First-principles data

harmonic transition-state theory on optB88-vdW//rev-vdW-DF2 run on SiCl3* → SiCl2* + Cl* over Ni-terminated δ-Ni2Si(100) (axes b < a < c) in the presence of 13.4 Si per nm², 1.05 nm² cell (remark: the same calculation in rev-vdW-DF2 missed its lab check on clean surfaces' barriers; the surface itself rearranges; the layer rearranges into a higher form than its reference, and a lower one may exist; the barrier may be too high, as the path starts above the reactants' lowest state; the saddle has no imaginary mode on a rigid slab) finished: 300 °C reverse rate constant per site at unit coverages, log10(k/s⁻¹) = 1.5